Calculated properties

According to DFT (r2SCAN), tetragonal Ir3Y5 (P4/ncc) has a compression modulus of 89 GPa.

At the DFT (r2SCAN) level, the (331) surface of half-Heusler MgLiSb shows a surface energy of 0.6 J/m^2.